DFT results

Mn at the coincidence interface of Ru(0001) with bcc Ta(110), one solute atom per 0.76 nm², matched at 6:5 surface cells, rotated by 19.5°, Ta strained by 0.2% and -1.8%; RPBE (remark: the same calculation in r2SCAN missed its lab check; an idealized interface, with no sites tried inside the Ta; the conductor would break within itself first); change in ideal work of separation per segregant atom, Rice-Wang thermodynamic model, segregant on the Ta fracture surface (negative if embrittling): 0.37 eV
reaction HfH(cyclo[CCHCHCHCH])Cl* → HfHCl* + cyclo[CCHCHCHCH]* on Hf/N-terminated HfN(100); harmonic transition-state theory on RPBE//rev-vdW-DF2 (remark: DFT didn't follow the whole path); log10(k_1/s⁻¹), forward step, T = 200 °C: -12.8; log10(k_1/s⁻¹), forward step, T = 300 °C: -8.3; log10(k_1/s⁻¹), forward step, T = 400 °C: -5.2; base-10 logarithm of the per-site reverse rate constant in s⁻¹ at 300 °C and unit coverages: 6.3
the reaction MoBr4* + Si* → MoBr3* + SiBr* on Si-terminated Mo5Si3(110); rev-vdW-DF2 (remark: this method missed its lab check; only an estimate, as no saddle converged; the top lies below the separated reactants or products); barrier height from the separately adsorbed reactants: -0.20 eV
rutile GeO2 (space group P42/mnm), Fe on Ge's site, charge -1, spin 5/2, about D2h symmetry, nucleus: O with 2 Ge at 1.84 to 1.85 Å and 1 Fe at 1.96 Å, 1.96 Å from the atom with the most spin, mean of 4 alike; HSE; isotropic hyperfine parameter a for ¹⁷O: -13.3 MHz; ¹⁷O anisotropic HFCC A_aniso (A∥ = A_iso + 2A_aniso): -2.54 MHz; Voronoi atomic spin population ρ: 0.108 electrons; s-orbital spin population in the atom's PAW sphere: 0.008 electrons; p-projected spin magnetization within the atom's PAW sphere: 0.083 electrons
NaCl-type ZnO with Sn on 4.17% of cation sites, compensated by 4.17% cation-site vacancies, σ = 0, single SQS configuration, Zn₄₄Sn₂O₄₈; HSE06 on r²SCAN+rVV10 geometries (remark: not checked against measurements); valence band offset relative to the wurtzite phase (anion-aligned): -0.20 eV; conduction-band offset relative to the wurtzite phase, aligned at the anions: 0.32 eV
clean Si(001)-2×1, with its top layer of As, reaction N (adatom) + As (top layer) → N (top layer) + As (adatom) (incorporation of an adatom), 2.36 nm² cell; RPBE//r²SCAN+rVV10 (remark: not checked against measurements); incorporation energy (negative if favourable): -1.05 eV
amorphous SiO2 with 4.1 Si-CH3 per nm², band of the rock of CH3 bonded to Si (mixed with the motion of the slab's own bonds; the higher in wavenumber of 2 such; 10 modes per cell), 1.5 nm² cell; GGA-PBEsol (remark: not checked against measurements; one small patch, and a learned potential made the glass; less sure, as it couples to atoms that were held; rough, from few k-points); IR intensity per cell summed over both in-plane directions: 1100 km/mol
β-Si₃N₄(0001) with NH₂ and NH coverages of 6.0 and 6.0 nm⁻², band of the symmetric N-H stretch of weakly hydrogen-bonded NH2 bonded to Si (one mode per cell) at the reacting site after the step Ru(chd)(CO)3 → Ru(chd)(CO)2* + CO (chd = 1,3-cyclohexadiene), A_cell = 1.5 nm²; r²SCAN+rVV10 (remark: not checked against measurements; the product may have lower forms); surface-normal component of the infrared intensity per cell: 4.9 km/mol